formula; system; method; remark; shortest hydrogen bond (O-H···N, from the surface's H to the acceptor) [Å]; largest change in Mo-N bond length on adsorption [Å]; largest change in C-N bond length on adsorption [Å]
Mo(NMe2)4 adsorbed on amorphous SiO2 with 4.1 OH per nm²; coverage 0.69 per nm², intact; r²SCAN+rVV10; "one small patch, and a learned potential made the glass; the surface is metastable, as it has a lower form; at best metastable, as a reacted form is lower in r2SCAN+rVV10"; 1.60; 0.048; 0.017